1. (C$_{16}$H$_{17}$ONTe)(C$_{16}$H$_{17}$O$_{2}$N) [P1]: r2SCAN+D4 shear modulus 3 GPa, Young's modulus 8 GPa
2. HfO$_{6}$V$_{2}$ [C2/m]: DFT-HSE06 calculated band gap 2.8 eV
3. Cu2WO4 [C2/c]: r2SCAN+U+rVV10 bulk modulus 76 GPa
4. Sc2CoGa [Fm-3m], neutral Ga vacancy, Ga-rich: DFT-r2SCAN formation energy 2.5 eV
5. cubic N$_{4}$Zr$_{3}$(100) slab: DFT-r2SCAN (remark: on (100), C next to Zr, H to N) energy of CH4's fragments side by side in r2SCAN -1.21 eV
6. SiTe$_{2}$ [I$\bar{4}$2d], no spin: r2SCAN+rVV10 formation energy -0.1 eV/atom
7. Ga$_{2}$O$_{5}$Zn$_{2}$ [P6$_{3}$/mmc]: DFT-HSE06 calculated least direct gap 3.04 eV, calculated band gap with spin-orbit coupling 3.03 eV
8. In$_{4}$Mo$_{3}$Pd$_{25}$ [Fm$\bar{3}$m]: DFT-r2SCAN bulk modulus 177 GPa
9. BaP$_{2}$Zn$_{2}$ [I4/mmm]: DFT-r2SCAN density 5.15 g/cm³, energy above competing phases 25 meV/atom, cohesive energy 3.17 eV/atom
10. La2InAlO6 [P21/c], (112) surface: DFT-r2SCAN (remark: perhaps lowered by a distortion) surface energy 1.2 J/m2
11. Ca$_{5}$O$_{4}$S [R$\bar{3}$m]: DFT-r2SCAN calculated band gap 2.2 eV
12. Ni2FeO2(BO3) [Pbam]: r2SCAN+U, with faces that a learned potential relaxed and DFT didn't formation energy of a 5 nm particle, from slabs that a learned potential relaxed and DFT didn't -1.678 eV per atom
13. C$_{2}$CrV(10$\bar{1}$4) slab [R$\bar{3}$m]: DFT-r2SCAN adsorption energy of whole H2 in r2SCAN -0.09 eV
14. ZnCo₅GeSi [Pmmn]: DFT-r2SCAN largest atomic moment 2.01 μB, magnetisation 0.77 T, size of the spin polarisation at Fermi level 17 %, lead of parallel spins over the best other order 10 meV per magnetic atom
15. Co$_{3}$GeMn$_{2}$(010) slab [Cmmm]: DFT-r2SCAN work function 4.6 eV
16. In$_{3}$Se$_{11}$W$_{4}$ [P321], carriers: holes: HSE06 with spin-orbit coupling where it matters, at 300 K density-of-states mass of the holes in HSE06 1.26 mₑ